First-principles data

Formula; Space group; Case; Method; Remark; Result
Zn₃HgSSe₃; Pm; -; DFT-r2SCAN; -; "orientationally averaged effective hole mass (harmonic average) 0.288 mₑ; median of the optical transition energies 5.506 eV"
gallium oxide bromide (GaOBr); Pmmn; -; rVV10; doubtful; orientationally averaged effective hole mass (harmonic average) 1.276 mₑ
Na4MgSi2Se6; C2; -1% uniaxial strain along [100]; LAK; doubtful; orientationally averaged effective hole mass (harmonic average) 1.461 mₑ
Cs₂NiBrCl₅; I4mm; biaxial ε∥ = +2.4%, (001) plane; DFT-PBEsol; doubtful; orientationally averaged effective hole mass (harmonic average) 1.550 mₑ
In₃AlO₆; Cmc2₁; -; MS0; doubtful; orientationally averaged effective hole mass (harmonic average) 1.803 mₑ
Mo₄Te₇Se; Cm; -; DFT (LDA); -; orientationally averaged effective hole mass (harmonic average) 1.701 mₑ
magnesium monosulfide (MgS); P6₃mc; -; DFT-PBEsol; -; orientationally averaged effective hole mass (harmonic average) 0.745 mₑ
dialuminium titanium pentaoxide (Al₂TiO₅); Pnnm; +3% biaxial (010) strain at constant perpendicular cell length; DFT-r2SCAN; doubtful; orientationally averaged effective hole mass (harmonic average) 4.285 mₑ
In4AlP4As; R3m; -; WC; -; orientationally averaged effective hole mass (harmonic average) 0.142 mₑ
tetragonal bismuth(III) oxybromide; P4/nmm; -; TASK; -; orientationally averaged effective hole mass (harmonic average) 1.095 mₑ
Rb₂Sn₂SbBi; P3m1; -; TASK; -; orientationally averaged effective hole mass (harmonic average) 0.414 mₑ
Ba₃P₂O₂Se₆; P3̄m1; -; DFT-r2SCAN; doubtful; orientationally averaged effective hole mass (harmonic average) 0.656 mₑ